Computed values

PBEsol on rescaled r2SCAN geometries (VASP) run on AlSb (F-43m, cubic), substitutional As on the Sb site at the (111) intrinsic stacking fault, charge 0 (remark: not checked against measurements) finished: segregation energy (on the site nearest the fault plane, negative if bound) = 0.015 eV, segregation energy (on the lowest site near the fault, negative if bound) = 0.006 eV
HSE06 run on t-ZrO2, platinum on the zirconium site (Pt_{Zr}) finished: distance from the Pt atom to its nearest neighbour, O (charge +3) = 1.91 Å, displacement of the Pt atom from the lattice site (charge +3) = 0.31 Å, distance from the Pt atom to its nearest neighbour, O (charge 0) = 1.97 Å, displacement of the Pt atom from the lattice site (charge 0) = 0.42 Å, distance from the Pt atom to its nearest neighbour, O (charge -2) = 1.96 Å, displacement of the Pt atom from the lattice site (charge -2) = 1.13 Å